Computed values

Tl4LiF5 (I4/m), S substituting for F (2-fold site), substitution level 1/15 by hybrid DFT (HSE06) => calculated largest gap near EF 1.770 eV, calculated HOMO-LUMO gap 0.144 eV, total spin magnetic moment of the cell 1 μ_B, largest local magnetic moment (spin contribution) 0.322 μ_B